Calculated properties

r²SCAN+rVV10 run on monoclinic C6H8CdCl2N2 (P21/m, #11) finished: ⟨q_Bader⟩(N) = -1.19 e, ⟨q_Bader⟩(H) = 0.24 e, ⟨q_Bader⟩(Cd) = 1.21 e, ⟨q_Bader⟩(C) = 0.10 e, ⟨q_Bader⟩(Cl) = -0.69 e
DFT-r2SCAN run on tetragonal As8 Hf4 Ni3 (P-4m2, #115) finished: ⟨q_Bader⟩(Hf) = 1.76 e, ⟨q_Bader⟩(Ni) = -0.19 e, ⟨q_Bader⟩(As) = -0.81 e
DFT-r2SCAN run on Mg5Al2Sn (I4/mcm) finished: ⟨q_Bader⟩(Mg) = 1.42 e, ⟨q_Bader⟩(Al) = -2.17 e, ⟨q_Bader⟩(Sn) = -2.75 e
r²SCAN+rVV10 run on orthorhombic Au1 Ba1 La1 Te3 (Pnma, #62) finished: ⟨q_Bader⟩(Ba) = 1.42 e, ⟨q_Bader⟩(La) = 1.73 e, ⟨q_Bader⟩(Au) = -0.42 e, ⟨q_Bader⟩(Te) = -0.91 e
DFT-r2SCAN run on monoclinic Al1 Ge2 Sr2 (C2/m, #12) finished: ⟨q_Bader⟩(Sr) = 1.33 e, ⟨q_Bader⟩(Al) = 0.75 e, ⟨q_Bader⟩(Ge) = -1.71 e
DFT-r2SCAN run on rhombohedral Al2 Cu1 Pd4 Y1 (R-3m, #166) finished: ⟨q_Bader⟩(Y) = 1.79 e, ⟨q_Bader⟩(Pd) = -1.34 e, ⟨q_Bader⟩(Cu) = 0.19 e, ⟨q_Bader⟩(Al) = 1.69 e
DFT-r2SCAN run on CaAg2P4O12 (P4/nbm) finished: ⟨q_Bader⟩(Ag) = 0.76 e, ⟨q_Bader⟩(Ca) = 1.72 e, ⟨q_Bader⟩(P) = 3.86 e, ⟨q_Bader⟩(O) = -1.56 e
DFT-r2SCAN run on hexagonal Ag1 Zn3 (P63/mmc, #194) finished: ⟨q_Bader⟩(Ag) = -0.38 e, ⟨q_Bader⟩(Zn) = 0.13 e
DFT-r2SCAN run on orthorhombic Au2 Ca1 Mg3 (Pmc21, #26) finished: ⟨q_Bader⟩(Ca) = 1.37 e, ⟨q_Bader⟩(Mg) = 1.44 e, ⟨q_Bader⟩(Au) = -2.85 e
DFT-r2SCAN run on hexagonal As2 Ni1 Tb2 (P63/mmc, #194) finished: ⟨q_Bader⟩(Tb) = 1.68 e, ⟨q_Bader⟩(Ni) = -0.42 e, ⟨q_Bader⟩(As) = -1.46 e
DFT-r2SCAN run on SrPtZnSi2 (I-4m2) finished: ⟨q_Bader⟩(Sr) = 1.36 e, ⟨q_Bader⟩(Pt) = -1.34 e, ⟨q_Bader⟩(Zn) = 0.21 e, ⟨q_Bader⟩(Si) = -0.12 e
DFT-r2SCAN run on monoclinic F5 Ge1 Tl1 (C2/c, #15) finished: ⟨q_Bader⟩(Tl) = 0.94 e, ⟨q_Bader⟩(Ge) = 2.80 e, ⟨q_Bader⟩(F) = -0.75 e
r²SCAN+rVV10 run on CaCuMnTe3 (P21/m) finished: ⟨q_Bader⟩(Ca) = 1.45 e, ⟨q_Bader⟩(Cu) = 0.11 e, ⟨q_Bader⟩(Mn) = 0.99 e, ⟨q_Bader⟩(Te) = -0.85 e
DFT-r2SCAN run on tetragonal Ir1 Ni2 Rh9 (P4/mmm, #123) finished: ⟨q_Bader⟩(Ni) = 0.26 e, ⟨q_Bader⟩(Rh) = -0.04 e, ⟨q_Bader⟩(Ir) = -0.12 e
r²SCAN+rVV10 run on orthorhombic bismuth (Cmcm, #63) finished: ⟨q_Bader⟩(Bi) = 0.00 e
DFT-r2SCAN run on Sr5RhAg2 (C2/c) finished: ⟨q_Bader⟩(Sr) = 1.16 e, ⟨q_Bader⟩(Rh) = -2.19 e, ⟨q_Bader⟩(Ag) = -1.80 e
DFT-r2SCAN run on SrCuAuP (P4/nmm) finished: ⟨q_Bader⟩(Sr) = 1.42 e, ⟨q_Bader⟩(Cu) = 0.22 e, ⟨q_Bader⟩(Au) = -0.46 e, ⟨q_Bader⟩(P) = -1.18 e
DFT-r2SCAN run on rhombohedral Al1 Pt2 Sr1 (R-3m, #166) finished: ⟨q_Bader⟩(Sr) = 1.36 e, ⟨q_Bader⟩(Pt) = -1.60 e, ⟨q_Bader⟩(Al) = 1.84 e
DFT-r2SCAN run on orthorhombic Ca2 Ga5 Ir3 (Ibam, #72) finished: ⟨q_Bader⟩(Ca) = 1.40 e, ⟨q_Bader⟩(Ir) = -1.33 e, ⟨q_Bader⟩(Ga) = 0.24 e
r²SCAN+U+rVV10 run on monoclinic Br6 Cr1 K2 Sn1 (P21/c, #14) finished: ⟨q_Bader⟩(K) = 0.85 e, ⟨q_Bader⟩(Cr) = 1.30 e, ⟨q_Bader⟩(Sn) = 1.20 e, ⟨q_Bader⟩(Br) = -0.70 e
r²SCAN+rVV10 run on triclinic C12H16N2O12 (P-1, #2) finished: ⟨q_Bader⟩(C) = 0.93 e, ⟨q_Bader⟩(H) = 0.38 e, ⟨q_Bader⟩(O) = -1.23 e, ⟨q_Bader⟩(N) = -1.31 e
DFT-r2SCAN run on rhombohedral Ca1 La2 Sc1 (R-3m, #166) finished: ⟨q_Bader⟩(Ca) = 0.86 e, ⟨q_Bader⟩(La) = -0.41 e, ⟨q_Bader⟩(Sc) = -0.04 e
r²SCAN+rVV10 run on hexagonal Au1 Pb1 Sb1 (P63mc, #186) finished: ⟨q_Bader⟩(Au) = -0.70 e, ⟨q_Bader⟩(Pb) = 0.63 e, ⟨q_Bader⟩(Sb) = 0.07 e
DFT-r2SCAN run on monoclinic Pd3 Y1 Zn9 (C2/m, #12) finished: ⟨q_Bader⟩(Y) = 1.73 e, ⟨q_Bader⟩(Pd) = -0.78 e, ⟨q_Bader⟩(Zn) = 0.07 e